* Cs2AgHg2Br8 (C2/m): r²SCAN+rVV10 formation energy from the elements -0.99 eV atom⁻¹
* Lu2Ru2O7 (Fd-3m): DFT (r2SCAN) elastic shear modulus 99.1 GPa, E 258 GPa, Poisson's ratio ν 0.30, density 8.69 g cm⁻³, K 216 GPa, A^U 0.02
* Mn6CoNi (P4/mmm): DFT (r2SCAN) (remark: metallic, and in good metals electrons carry most of the heat) B/G ratio 1.41, compressional wave velocity 5.57 km s⁻¹, shear-wave speed cs 3.37 km s⁻¹, mean sound velocity vm 3.72 km s⁻¹, Debye temp. 475 K, minimum lattice thermal conductivity 1.3 W/m·K
* Ba2Ni2In3 (C2/m): DFT (r2SCAN) interband ε2 at 0.5 eV 58, interband ε2 at 0.75 eV 35, interband ε2 at 1 eV 24, interband ε2 at 1.25 eV 21, interband ε2 at 1.5 eV 19, interband ε2 at 2 eV 17